First-principles data

GFN1-xTB (tight binding) run on Al3P2As in P3m1, -0.75% uniaxial strain along [1-100] finished: volume = 21.4 Å³ per atom
PBE0 run on CsRb2AgF4 in Imm2 finished: calculated band gap = 4.76 eV
DFT (PBEsol) run on YNi3Al2 in Cmmm finished: longitudinal speed of sound in a polycrystal = 6.108 km/s, transverse speed of sound in a polycrystal = 3.331 km/s, elastic Debye temperature = 453.5 K
SevenNet-0 (machine-learned potential) run on ordered In0.4Al0.6As0.4Sb0.6 in R3m, -3% biaxial strain in the (0001) plane finished: volume = 29.0 Å³ per atom
r2SCAN meta-GGA run on Si5CGe4 in R3m finished: formation energy = 0.23 eV per atom
optB88-vdW run on HfAlSi in P-62m (remark: doubtful: it includes the strain energy of another functional's geometry) finished: formation energy = -0.40 eV per atom
vdW-DF-cx run on WHfMo2S8 in P-6m2 finished: volume = 18.5 Å³ per atom
r2SCAN+D3(BJ) run on GeSSe in Pmn21 finished: lowest optical phonon at the zone centre (negative if imaginary) = 25.45 cm⁻¹